- 4H-SiC, substitutional Ti on the Si site complexed with a vacant C site, 4H polytype, charge +1, spin 1/2, on the hexagonal site of C and the quasi-cubic site of Si, about Cs symmetry, nucleus: C with 4 Si at 1.86 to 1.89 Å, 3.64 Å from the atom with the most spin, mean of 2 alike: HSE smallest-magnitude principal component of the carbon-13 HFC tensor 7.88 MHz, ¹³C hyperfine principal value A2 (intermediate in magnitude) 8.11 MHz, ¹³C hyperfine principal value Azz (largest in magnitude) 15.8 MHz, core spin-polarisation contribution to the ¹³C Fermi contact term -2.32 MHz